## Ca2HfVO6 (P4/mmm)
GGA-PBEsol results
theoretical density: 5.528 g/cm^3
mean nearest-neighbor separation: 2.071 angstrom
lattice parameter a: 3.953 angstrom
unit-cell edge length c: 7.797 angstrom
mean bond length between the Hf site and its 6 nearest neighbours: 2.004 angstrom

## Ta3NbCr2N6 (Pm), spins alternating (001) planes
GGA-PBE results
theoretical density: 10.57 g/cm^3
mean nearest-neighbor separation: 2.057 angstrom

## GaP
r²SCAN results
theoretical density: 4.135 g/cm^3
mean nearest-neighbor separation: 2.359 angstrom
lattice parameter a: 5.449 angstrom
mean bond length between the P site and its 4 nearest neighbours: 2.359 angstrom
experiment: density = 4130 kg/m³ (cubic -43m), a = 5.447 Å (cubic, 77 K)

## γ-CuI (F-43m), started as Pc
PBE+D3(BJ) results
theoretical density: 5.942 g/cm^3
mean nearest-neighbor separation: 2.585 angstrom
lattice parameter a: 5.971 angstrom
min. NN distance for Cu: 2.585 angstrom
experiment: density = 5.65 g/cm³ (zincblende), a = 6.04 Å (cF8)

## GeCTe4 (Cc)
GGA-PBE results
theoretical density: 4.982 g/cm^3
mean nearest-neighbor separation: 2.340 angstrom
lattice parameter a: 13.55 angstrom
unit-cell parameter b: 9.666 angstrom
unit-cell edge length c: 6.322 angstrom
β (conventional cell): 106.6 deg

## trigonal Hg₆SSe₅ (P3m1, #156)
GGA-PBE results
theoretical density: 7.465 g/cm^3
mean nearest-neighbor separation: 2.685 angstrom
lattice parameter a: 4.402 angstrom
unit-cell edge length c: 21.62 angstrom
mean bond length between the Hg site and its 4 nearest neighbours: 2.698 angstrom

## tetragonal Hg₅S₄Te (I4̄m2, #119)
GGA-PBE results
theoretical density: 7.245 g/cm^3
mean nearest-neighbor separation: 2.636 angstrom
lattice parameter a: 4.349 angstrom
unit-cell edge length c: 30.51 angstrom
mean bond length between the Hg site and its 4 nearest neighbours: 2.659 angstrom

## orthorhombic W₂MoS₉ (Cmmm, #65)
GGA-PBEsol results
theoretical density: 3.817 g/cm^3
mean nearest-neighbor separation: 2.320 angstrom
lattice parameter a: 9.033 angstrom
unit-cell parameter b: 15.63 angstrom
unit-cell edge length c: 4.635 angstrom
mean bond length between the S site and its 2 nearest neighbours: 2.324 angstrom

## monoclinic Ru₂CSi (P2₁, #4)
GGA-PBEsol results
theoretical density: 8.476 g/cm^3
mean nearest-neighbor separation: 2.092 angstrom
lattice parameter a: 4.445 angstrom
unit-cell parameter b: 4.597 angstrom
unit-cell edge length c: 4.698 angstrom
β (conventional cell): 98.61 deg

## trigonal Re₂SSe₃ (P3m1, #156)
PBE+D3(BJ) results
theoretical density: 9.632 g/cm^3
mean nearest-neighbor separation: 2.482 angstrom
lattice parameter a: 3.180 angstrom
unit-cell edge length c: 12.63 angstrom
mean bond length between the Re site and its 6 nearest neighbours: 2.502 angstrom

## tetragonal W₄VGeSi₉ (I4mm, #107)
GGA-PBE results
theoretical density: 8.987 g/cm^3
mean nearest-neighbor separation: 2.589 angstrom
lattice parameter a: 3.224 angstrom
unit-cell edge length c: 39.52 angstrom
mean bond length between the V site and its 10 nearest neighbours: 2.586 angstrom

## tetragonal CaLi₄Se₂I₂ (P4/mmm, #123)
GGA-PBEsol results
theoretical density: 3.396 g/cm^3
mean nearest-neighbor separation: 2.636 angstrom
lattice parameter a: 4.609 angstrom
unit-cell edge length c: 11.04 angstrom
mean bond length between the Ca site and its 6 nearest neighbours: 3.104 angstrom

## monoclinic Ga₄SbP₃As₂ (Cm, #8)
GGA-PBEsol results
theoretical density: 4.706 g/cm^3
mean nearest-neighbor separation: 2.410 angstrom
lattice parameter a: 12.75 angstrom
unit-cell parameter b: 3.944 angstrom
unit-cell edge length c: 10.34 angstrom
β (conventional cell): 119.1 deg

## tetragonal TiHfPb₂O₆ (P4mm, #99), -0.75% isotropic strain within the (100) plane
GGA-PBE results
theoretical density: 8.898 g/cm^3
mean nearest-neighbor separation: 2.058 angstrom
min. O–1NN distance: 1.764 angstrom
longest O bond length in the first coordination shell: 2.082 angstrom
out-of-plane strain normal to (100): 0.487 %

## trigonal AuSbO₂ (P3m1, #156)
GGA-PBEsol results
theoretical density: 8.951 g/cm^3
mean nearest-neighbor separation: 2.129 angstrom
lattice parameter a: 3.831 angstrom
unit-cell edge length c: 5.118 angstrom
mean bond length between the Sb site and its 4 nearest neighbours: 2.152 angstrom

## cubic Al (I4̄3d, #220)
r²SCAN results
theoretical density: 2.616 g/cm^3
mean nearest-neighbor separation: 2.760 angstrom
lattice parameter a: 5.902 angstrom
mean bond length between the Al site and its 8 nearest neighbours: 2.760 angstrom
experiment: Al (fcc, Fm-3m): density = 2.7 g/cm³

## tetragonal AlYBi₂O₆ (P4/mmm, #123)
GGA-PBE results
theoretical density: 7.666 g/cm^3
mean nearest-neighbor separation: 2.121 angstrom
lattice parameter a: 4.148 angstrom
unit-cell edge length c: 7.929 angstrom
mean bond length between the Y site and its 6 nearest neighbours: 2.115 angstrom

## monoclinic GaSc₄YN₆ (Cm, #8)
r²SCAN results
theoretical density: 4.953 g/cm^3
mean nearest-neighbor separation: 2.188 angstrom
lattice parameter a: 10.22 angstrom
unit-cell parameter b: 4.559 angstrom
unit-cell edge length c: 6.441 angstrom
β (conventional cell): 109.2 deg

## monoclinic Pb₃GeO₄ (Cm, #8)
rev-vdW-DF2 results
theoretical density: 8.749 g/cm^3
mean nearest-neighbor separation: 2.125 angstrom
lattice parameter a: 5.061 angstrom
unit-cell parameter b: 4.921 angstrom
unit-cell edge length c: 11.56 angstrom
β (conventional cell): 91.25 deg

## InBi (P63mc)
GGA-PBE results
theoretical density: 6.695 g/cm^3
mean nearest-neighbor separation: 2.962 angstrom
lattice parameter a: 4.838 angstrom
unit-cell edge length c: 7.925 angstrom
mean bond length between the Bi site and its 4 nearest neighbours: 2.966 angstrom

## orthorhombic Sn (Cmmm, #65)
GGA-PBE results
theoretical density: 6.740 g/cm^3
mean nearest-neighbor separation: 3.080 angstrom
lattice parameter a: 4.346 angstrom
unit-cell parameter b: 4.366 angstrom
unit-cell edge length c: 3.083 angstrom
mean bond length between the Sn site and its 6 nearest neighbours: 3.081 angstrom
experiment: Sn (phase not stated): density = 7.3 g/cm³ (293 K, higher of two allotrope values)

## tetragonal Nb₂SrBaO₆ (P4/mmm, #123)
r²SCAN results
theoretical density: 6.247 g/cm^3
mean nearest-neighbor separation: 2.193 angstrom
lattice parameter a: 4.069 angstrom
unit-cell edge length c: 8.135 angstrom
mean bond length between the Nb site and its 6 nearest neighbours: 2.034 angstrom

## hexagonal InBN₂ (P6̄m2, #187)
rev-vdW-DF2 results
theoretical density: 4.186 g/cm^3
mean nearest-neighbor separation: 1.872 angstrom
lattice parameter a: 3.242 angstrom
unit-cell edge length c: 6.694 angstrom
mean bond length between the In site and its 3 nearest neighbours: 1.872 angstrom

## tetragonal CuPr₂S₄ (I4/mmm, #139)
GGA-PBEsol results
theoretical density: 5.579 g/cm^3
mean nearest-neighbor separation: 2.489 angstrom
lattice parameter a: 4.347 angstrom
unit-cell edge length c: 14.92 angstrom
mean bond length between the Pr site and its 9 nearest neighbours: 3.021 angstrom